First-principles data

chalcopyrite zinc tin phosphide [No. 122] | revPBE (remark: the highest polar mode's) | ω_TO(Γ) 331 cm-1
rock salt potassium fluoride | DFT-LDA | ω_TO(Γ) 210 cm-1 [expt.: zone-centre TO phonon = 192 cm⁻¹ (far-infrared spectroscopy)]
perovskite KMgF3 [Pm-3m] | vdW-DF3-opt2 (remark: the highest polar mode's) | ω_TO(Γ) 468 cm-1
delafossite cuprous chromite | DFT-LDA (remark: the highest polar mode's) | ω_TO(Γ) 732 cm-1
KTaO3 (potassium tantalate) [No. 221] | PBE+D3 (remark: the highest polar mode's) | ω_TO(Γ) 522 cm-1
cubic perovskite barium zirconate | rev-vdW-DF2 (remark: the highest polar mode's) | ω_TO(Γ) 500 cm-1
RbClO3 (rubidium chlorate) [No. 160] | r2SCAN meta-GGA (remark: the highest polar mode's) | ω_TO(Γ) 932 cm-1
rock-salt BaSe [Fm-3m] | r2SCAN0 | ω_TO(Γ) 109 cm-1 [expt.: zone-centre TO phonon = 100 cm⁻¹]